Compound & Space group & System & Functional & Remark & Result & observed \\
\hline
GaAlSSe2 & Cc & -1.5% biaxial strain in the (001) plane & GGA-PBEsol & - & computed band gap 2.09 eV & - \\
O2Te & Fdd2, orthorhombic & - & r²SCAN & - & b-axis length 10.39 Å; unit-cell parameter c 4.496 Å; mass density 5.532 g/cm^3; ⟨dNN⟩ 1.885 Å; minimum first-shell distance around Te 1.885 Å; longest Te bond length in the first coordination shell 2.129 Å & O2Te (P41212): density 5.9 g/cm³ \\
Ga2Pt2Zn & P-3m1, trigonal & - & HSE & - & DOS within ~0.2 eV of EF 0.232 states/eV per atom; Hill shear modulus 50.23 GPa; VRH Young's modulus 135.5 GPa; elastic modulus C11 202.5 GPa; elastic modulus C12 96.86 GPa; elastic modulus C13 125.6 GPa & - \\
CdHg4Mg2S7 & R3m, rhombohedral & - & PET-MAD-S 1.6+D3(BJ) (machine-learned potential) & - & V/N 24.6 Å^3/atom & - \\
CdBiSbTe & R3m & - & r²SCAN & - & formation energy per atom -0.16 eV atom⁻¹ & - \\
Cd2In2O5 & R3m, rhombohedral & - & GGA-PBEsol & - & V/N 14.6 Å^3/atom & - \\
ordered Sn0.5Ge0.5N & P63/mmc, hexagonal & - & GGA-PBEsol & without LO-TO splitting & ω_max(Γ) 721 1/cm & - \\
BBr3 & P63/m, hexagonal & external pressure of 4 GPa & HSE06+D3 & - & computed lowest direct band-gap energy E_dir 4.700 eV & - \\
BaF4Hg & P4/mmm, tetragonal & - & SevenNet-0 (machine-learned potential) & - & V/N 17.8 Å^3/atom & - \\
TaTe4 & P4/mcc, tetragonal & uniaxial strain ∥ [001]: +1.6%, transverse dimensions constant & r²SCAN & without LO-TO splitting & ω_max(Γ) 175 1/cm & - \\
BGaAl3As5 & Imm2 & - & r2SCAN+rVV10 & - & computed lowest direct band-gap energy E_dir 1.023 eV & - \\
Ag2Ba2Br2SeTe & P4mm, tetragonal & - & HISS+SOC & - & V/N 29.8 Å^3/atom & - \\
rock-salt OSr & - & - & AFQMC & - & cohesive energy (E_coh) 5.219 eV atom⁻¹ & cohesive energy 5.2 eV per atom (atomization enthalpy at 298 K, from measured heats, thermochemical cycle) \\
MoRu3 & Pmmn & - & LDA & doubtful: it includes the strain energy of another functional's geometry & formation energy per atom -0.03 eV atom⁻¹ & - \\
Ag2Si & Immm & - & LDA & - & V/N 15.6 Å^3/atom & - \\
Ag3Pt & Pm-3m, cubic & external pressure of 8 GPa & r²SCAN & - & V/N 15.8 Å^3/atom & - \\